Crystal, Symmetry, Functional, Density of states at the Fermi level [per eV per atom]
ScZr2NiAg2Al3, "Amm2, #38", r²SCAN, 0.70
La3Y3Au4, "Amm2, #38", r²SCAN, 0.94
TaNbAl6, "P4/mmm, #123", r²SCAN, 0.14
La3Mg5, Im-3m, r²SCAN, 0.83
La2Ir3PdAl4, "P-4m2, #115", r²SCAN, 0.61
BaInBi2, "P4/mmm, #123", r2SCAN+rVV10, 0.41
PtZnSi, Pnma, r²SCAN, 0.29
NbW2Ir3, "P4/mmm, #123", r²SCAN, 0.53
Ba6PdAg2Au, "P21/c, #14", r²SCAN, 0.66
SrCa2Mg, "P4/mmm, #123", r²SCAN, 1.09
Hf3CuSi3, "C2/m, #12", r²SCAN, 0.33
Y4RuIn2, "C2/m, #12", r²SCAN, 0.79